Computed values

At the TPSSh level, B₂NP (P-4m2) (under 8 GPa) shows a calculated VBM–CBM gap of 1.04 eV. According to PET-OMAD-S (machine-learned potential), Cs₄Cu₃Ag (Pmm2) (remark: doubtful: it relaxed to a cell whose proportions differ from the given one's by over 8%) has a mean atomic volume of 37.1 Å3/atom. According to B3LYP, KTlO₂ (R-3m) has a mean atomic volume of 16.2 Å3/atom. According to PBEsol, Cu₂InGaSe₂O₂ (Fmm2) has a mean atomic volume of 16.9 Å3/atom. At the r²SCAN+rVV10 level, rhombohedral graphite (C) (R-3m) ((0001) biaxial strain, ε = -2.4%) shows a strain energy per atom of 43.45 meV per atom and a half-trace of the in-plane stress tensor (compression negative) of -35.01 GPa. At the LDA level, NiRh₂ (Immm) shows a density of electronic states g(E) within roughly 0.2 eV on either side of the Fermi level of 1.703 states/eV per atom and a ⟨vF⟩ of 2.691 10⁵ m/s. According to r2SCAN, AgGaGeSe₄ (I-4) has a long-wavelength index of refraction (isotropic average) of 2.748. At the PBEsol level, BaZnGa (P-6m2) shows a ρ × λ (directional average) of 13.95 10⁻¹⁶ Ω m², a ρ0λ within the basal plane of 10.85 10⁻¹⁶ Ω m², a c-axis resistivity scaling figure of merit (ρ0λ) of 32.53 10⁻¹⁶ Ω m², a polycrystalline Poisson's ratio ν (Hill average) of 0.333, a polycrystalline longitudinal elastic wave velocity vl of 3.237 km/s and a transverse acoustic velocity vT in polycrystalline form of 1.622 km/s. At the Stillinger-Weber (force field) level, HgZnCdSe3 (Cc) (-2% uniaxial strain along [010]) (remark: without LO-TO splitting) shows a highest phonon wavenumber at q = 0 (without LO–TO splitting) of 312 1/cm. According to r²SCAN+SOC, Ba2Cd2Au4LiZn (C222) has a mean atomic volume of 24.5 Å3/atom. At the r²SCAN+D3(BJ)-ATM level, YCuSe2 (Pnma) shows an average electron effective mass of 0.68 mₑ. At the GFN1-xTB (tight binding) level, Sn₆Si₃Ge (R3m) (remark: without LO-TO splitting) shows a highest phonon wavenumber at q = 0 (without LO–TO splitting) of 373 1/cm.